scalar-relativistic Hartree-Fock gives an isolated neutral La–Re atom pair (b = 0 trajectory on the lowest electronic state found, as a function of relative translational energy) (remark: not checked against measurements; lacks spin-orbit coupling, which matters here) a closest-approach distance at 3 eV of 2.049 angstrom, a closest-approach distance at 10 eV of 1.762 angstrom, a closest-approach distance at 30 eV of 1.523 angstrom, a closest-approach distance at 100 eV of 1.258 angstrom and a closest-approach distance at 300 eV of 1.018 angstrom.
ωB97X-D3(BJ) predicts that gaseous Fe(dmbd)(CO)3 (name: tricarbonyl(2,3-dimethylbutadiene)iron) has a Hirshfeld charge of the iron atom of 0.00 e, a Hirshfeld charge on the 2,3-dimethylbutadiene ligand of 0.00 e, a min. signed Hirshfeld charge on one CO ligand of -0.01 e and a Hirshfeld charge of the most positive CO ligand of 0.00 e.
transition-state theory on r2SCAN+rVV10 gives the reaction CH4(g) + H* → CH3* + H2(g) (exchange with a surface group; the two bonds swap partners) at a surface Si atom on H-covered 4H-SiC(11-20) (1.07 nm² cell) (remark: not checked against measurements) a lg(r/s⁻¹) per vacant site for reaction from the gas phase at 1100 °C and 1 Torr of -8.3, a lg(r/s⁻¹) per vacant site for reaction from the gas phase at 1350 °C and 1 Torr of -6.3 and a lg(r/s⁻¹) per vacant site for reaction from the gas phase at 1600 °C and 1 Torr of -4.8.
harmonic transition-state theory on RPBE//rev-vdW-DF2 gives the elementary step RhCl(PF₃)₂* → RhCl(PF₃)* + PF₃* on Rh(211) at an Si precoverage of 4.5 nm⁻² (surface cell area 1.78 nm²) (remark: no saddle, as the path falls straight to the products; may be too fast, as any rise to the separated fragments isn't counted; further bonds break past the saddle) a common logarithm of the reaction probability per molecule striking the surface from the gas at 300 °C of 0.0.
r2SCAN+rVV10 predicts that the reaction O-H* + Ti(NMe2)4 → O-Ti(NMe2)3* + HNMe2 (first ligand exchange) on GaN(0001):OH/H₂O (3:1 over the surface Ga atoms) (1.05 nm² surface cell) (remark: this method missed its lab check on barriers; a higher saddle may lie on the way; includes a rearrangement after desorption; other bonds change too; the polar slab has an unscreened field; the saddle covers only a later part of the step; the saddle may be that of another motion) has a maximum uphill energy along the full pathway through desorption, from any state to any later one of 0.03 eV.
HSE06 on r2SCAN geometries predicts that an O atom (bonded to 2 In and 1 Ga; 3.30 Å from the defect) at an O vacancy (charge +2; the missing O was bonded to 2 In, 1 Ga and 1 Zn; nearest metals Ga at 2.1 Å, Zn at 2.4 Å, In at 2.4 Å, In at 2.7 Å and Ga at 3.0 Å) in amorphous 2:1:2 indium-gallium-zinc oxide (remark: such values missed their lab check; a learned potential made the glass; includes a lasting rearrangement of the glass) has an oxygen-17 quadrupolar coupling C_Q of 4.75 MHz.
optB86b-vdW on r2SCAN geometries gives vacancy-mediated migration of tin in Ni₃Si [Pm3̄m, #221] (starting from Sn_Ni + V_Ni, lowest-energy pair with Sn moved to the Si site) (remark: not checked against measurements; the host rearranges differently round the pair and the lone vacancy) an E_b(solute–vacancy), with E_b > 0 for attraction of 0.63 eV.
rev-vdW-DF2//r2SCAN+rVV10 predicts that the etch step (*O)2SiF2 + HF(g) + H2O(g) → (*O)SiF3 + *OH + H2O(g) (HF breaking the Si-O back bond, with H2O as the proton's relay; once the site has reacted with 1 HF) on a-SiO₂ (1.4 free OH nm⁻²) (central Si with r(Si–F) = 1.58, 1.58 Å and r(Si–O) = 1.59, 1.61 Å before reaction, scissile bond 1.61 Å, A_cell = 1.45 nm²) (remark: not checked against measurements; one patch of a glass that a learned potential made; one site of one small amorphous model; the surface is metastable, as it has a lower form) has an energy change on co-adsorbing the two unreacted molecules (negative means bound) of -1.26 eV and an energy of reaction from infinitely separated reactants to surface-bound products prior to desorption of -1.40 eV.
PBEsol ΔSCF on HSE06 geometries gives an N atom (bonded to 3 Ga at 1.93 to 1.98 Å and 1 Ge at 1.99 Å; bonded to the added Ge; 1.4 Å into the GaN from the interface at the Ga face (0001) of GaN) at a Ga dangling bond (backed by three N) with Ge in place of the Ga (charge 0; 0.4 Å into the GaN from the interface at the Ga face (0001) of GaN) in a stack of SiO₂/GaN structure with polar interfaces (remark: atoms' shifts narrowly missed their lab check; one small model of the interface) a N 1s XPS peak shift towards higher binding energy from the mean peak position inside defect-free GaN of -0.43 eV, a N 1s binding energy shift due to initial-state effects, relative to the line averaged over the GaN interior before the defect is introduced of -0.37 eV and a N 1s final-state shift vs. the average peak position in the interior of the pristine GaN of -0.06 eV.
DD-RSH-CAM predicts that sulfur-site germanium in zinc-blende ZnS [F4̄3m, #216] has a FWHM at 300 K of the luminescence from electron capture by a centre of charge +1 of 0.45 eV.
ωB97M-V//ωB97X-D3(BJ) predicts that the bimolecular gas-phase exchange CoCl₂ + Si₂H₆ → CoHCl + SiH₃SiH₂Cl has an Eckart tunneling coefficient of the highest-lying transition state at 100 °C of 1, an Eckart tunneling coefficient of the highest-lying transition state at 200 °C of 1, an Eckart tunneling coefficient of the highest-lying transition state at 300 °C of 1 and an Eckart tunneling coefficient of the highest-lying transition state at 400 °C of 1.
RPBE on r2SCAN geometries gives vacancy-mediated migration of cobalt in Pd₂Si [P6̄2m, #189] (at a Pd lattice site with a paired Pd vacancy, rich limits bounded by the pure elements or by spontaneously forming vacancies, no competing compounds included) (remark: the same calculation in r2SCAN missed its lab check; a lower path may be missing; diffusion in real samples may be far faster) a Q with thermal equilibrium vacancies (Pd-rich limit) of 2.79 eV and a Q with thermal equilibrium vacancies (Si-rich limit) of 1.80 eV.
r2SCAN on r2SCAN+rVV10 geometries predicts that I-substituted 2H-MoSe₂ (P63/mmc, 1% of Se replaced, N_I = 3.2×10²⁰ cm⁻³) (bulk layered solid, periodic dopant array in the neutral charge state, lattice constrained to that of the undoped solid (r2SCAN+rVV10)) (remark: not checked against measurements) has a Δ(E_F − E_CBM) on switching on spin-orbit coupling for the pristine host in the rigid-band approximation (RBA) at the same n-type carrier density of 0.000 eV.
rev-vdW-DF2 gives an ordered monolayer of the phosphonic acid C6H7O3P (R-PO(OH)2 → RPO3H* + ½ H2, R = phenyl) on adsorbate-free RuAl(110) (surface density 3.99 molecules per nm², 2 in each cell) (remark: r2SCAN+rVV10's magnetism here may be an artefact) an average number of bonds to the surface of 2 per molecule, an average O(molecule)–Al(surface) bond distance of 1.90 angstrom and an average O(molecule)–Ru(surface) bond distance of 2.23 angstrom.
ωB97X-D3(BJ) gives gaseous MnCp(CO)(OH2) (name: aqua(carbonyl)(cyclopentadienyl)manganese) (remark: a ground state's spin is unsure) a Hirshfeld charge of the manganese atom of 0.22 e, a Hirshfeld charge on the Cp ligand of -0.20 e, a sum of Hirshfeld atomic charges over the CO ligand of -0.19 e, a net Hirshfeld charge on the aqua (OH₂) ligand of 0.17 e, a Hirshfeld N_α − N_β for the Mn atom of 4.07 and a Hirshfeld spin population of the cyclopentadienyl (Cp) group of 0.20.
r2SCAN ΔSCF predicts that a Zn atom (neighbours O at 1.95, 1.95 and 1.97 Å; H at 1.61 Å; nearest metal Ga at 2.89 Å; 1.61 Å from the defect) at interstitial H (charge -1; as H on metal; nearest metals Zn at 1.6 Å, Ga at 1.7 Å, Ga at 3.0 Å, Ga at 3.1 Å and Ga at 3.6 Å) in a-GaZnO (Ga:Zn = 5:1) (remark: not checked against measurements; a learned potential made the glass; usually not the lowest form at this charge; without the cell's charged background, about 0.2 eV higher per unit of positive charge) has a Zn 2p XPS binding energy shift vs. the mean over Zn atoms in the defect-free film of -0.28 eV.
LAK on r2SCAN geometries predicts that R-3c α-Ga₂O₃ with 1.56% Zr_Ga (Zr concentration 6.5×10²⁰ cm⁻³) (periodic charge-neutral doping, pristine r2SCAN lattice constants, SOC not included) (remark: the same calculation in HSE06 missed its lab check) has an ε_F − ε_v of 4.742 eV, an electron effective mass from the plasma frequency of 0.383 mₑ and a bare plasma energy of 1.53 eV.
rev-vdW-DF2 predicts that Ag/1T-ZrS₂ monolayer (single adatom) (remark: the same calculation in r2SCAN+rVV10 missed its lab check on metal adatoms) has an adatom adsorption energy, E_ads = E(slab+atom) − E(slab) − E(atom) of -1.549 eV.
DFT (r2SCAN) predicts that a Ga atom (bonded to 4 O; 3.18 Å from the defect) at an O vacancy (charge 0; the missing O was bonded to 2 In, 1 Ga and 1 Zn; nearest metals In at 2.3 Å, In at 2.4 Å, Zn at 2.5 Å, Ga at 3.0 Å and Zn at 3.2 Å) in amorphous 2:1:3 indium-gallium-zinc oxide (remark: such values missed their lab check; a learned potential made the glass) has a C_Q(⁷¹Ga) of 19.2 MHz and an electric-field-gradient (EFG) asymmetry η of 0.75.
binary-encounter-Bethe (BEB) theory on G0W0 levels//ωB97X-D3(BJ) predicts that gaseous TiCl3(OtBu) (name: (tert-butoxo)trichlorotitanium) (remark: not checked against measurements) has a Maxwellian electron-impact ionization rate coefficient at T_e = 2 eV of 4e-16 m³/s, a Maxwellian electron-impact ionization rate coefficient at T_e = 3 eV of 4.1e-15 m³/s, a Maxwellian electron-impact ionization rate coefficient at T_e = 5 eV of 3.1e-14 m³/s and a Maxwellian electron-impact ionization rate coefficient at T_e = 10 eV of 1.7e-13 m³/s.
r2SCAN+rVV10 predicts that Ce-alloyed polar Pca2₁ ZrO₂ with Ce on 12.5% of cation sites ((111) film, +2% biaxial strain, one Zr₂₈Ce₄O₆₄ SQS) has a mean in-plane stress (tensile positive) of 5.9 GPa.
LAK on r2SCAN geometries gives an O atom (bonded to 3 In and 1 Ga; 2.79 Å from the defect) at an O vacancy holding one H (charge +1; as H on metal; the missing O was bonded to 2 In and 1 Ga; nearest metals Ga at 1.9 Å, In at 2.1 Å, In at 2.2 Å, In at 3.4 Å and In at 3.6 Å) in a-InGaO (In:Ga = 2:1) (remark: such values missed their lab check; a learned potential made the glass) an oxygen-17 quadrupolar coupling C_Q of -2.80 MHz.
hybrid DFT (HSE06) gives Si on Al's site next to a vacancy of N in wurtzite AlN [P63mc] (net spin 0 μB at charge -2 and 1 μB at charge -3) (remark: one charge is never the lowest (negative U)) a mass-weighted displacement ΔQ between charge states -2 and -3 of 3.84 amu^½ Å and a maximum ionic displacement between the -2 and -3 charge states of 0.71 angstrom.
harmonic transition-state theory on optB88-vdW//rev-vdW-DF2 predicts that the reaction Si3H8* → SiH3SiH2* + SiH3* on Ni/Si-terminated NiSi(111) precovered with 1.9 Me-amd per nm² (1.54 nm² cell, Me-amd: N,N'-dimethylacetamidinate) (remark: the same calculation in rev-vdW-DF2 missed its lab check on clean surfaces' barriers; the layer rearranges into a higher form than its reference, and a lower one may exist; the search may have missed a lower arrangement of the layer; the barrier may be far too high, as the top wasn't joined to the reactant; no saddle, as the path falls straight to the products) has a log10 of the reverse rate constant in s⁻¹ at 300 °C, per site at unit coverages of -3.3 and a log10 of the reactive sticking coefficient at 300 °C, neglecting site blocking by the layer of -4.4.